HSE06 run on LaZnAl [No. 129] finished: N(E) within ~0.2 eV of EF = 0.678 states/eV per atom
r2SCAN run on paramontroseite VO2 [Pnma], +1% biaxial strain in the (001) plane finished: net magnetic moment μ = 0.3 μB/atom